Simulation summary

Calculations on RbErZnTe3 in Cmcm with r²SCAN (remark: 4f moments left out) yield a net spin moment of 0.00 Bohr magnetons per atom. Calculations on orthorhombic copper germanium selenide with r²SCAN+rVV10 yield a net spin moment of 0.00 Bohr magnetons per atom. With r²SCAN, we obtain for Ra$_{2}$ZnWO$_{6}$ in P6$_{3}$mc, hexagonal a net spin moment of 0.00 Bohr magnetons per atom. With r²SCAN+rVV10, we obtain for BaThO$_{3}$ (barium thorium oxide) in Imma, orthorhombic a net spin moment of 0.00 Bohr magnetons per atom. With r²SCAN+U, we obtain for MnReCl6 in R-3 a net spin moment of 0.25 Bohr magnetons per atom. With r²SCAN, we obtain for CsGdSiO$_{4}$ in I$\bar{4}$, tetragonal (remark: the magnetic order is undecided) a net spin moment of 1.00 Bohr magnetons per atom. With r²SCAN, we obtain for Ni$_{3}$Pd$_{3}$SiAs$_{2}$ in P$\bar{6}$2m, hexagonal a net spin moment of 0.00 Bohr magnetons per atom. Calculations on CaFe$_{2}$S$_{4}$ in Pmna, orthorhombic with r²SCAN yield a net spin moment of 0.00 Bohr magnetons per atom. With r²SCAN, we obtain for ZnMo$_{2}$Re$_{2}$S$_{8}$ in Imm2, orthorhombic a net spin moment of 0.00 Bohr magnetons per atom. With GGA-PBE, we obtain for rhombohedral TbPt2Al in R-3m (remark: 4f moments left out) a net spin moment of 0.00 Bohr magnetons per atom. With r²SCAN+U, we obtain for MnV$_{2}$F$_{6}$ in P4$_{2}$/mnm, tetragonal a net spin moment of 0.11 Bohr magnetons per atom. Calculations on EuTh$_{2}$As$_{2}$ in Pnma, orthorhombic with r²SCAN yield a net spin moment of 0.00 Bohr magnetons per atom.